When Ti2Ta5 (space group R-3m, no. 166) is calculated with EAM (force field), the bulk modulus is 157 GPa.

When Y2ScFe9 (space group R-3m, no. 166) is calculated with SevenNet-0 (machine-learned potential), the bulk modulus is 95 GPa.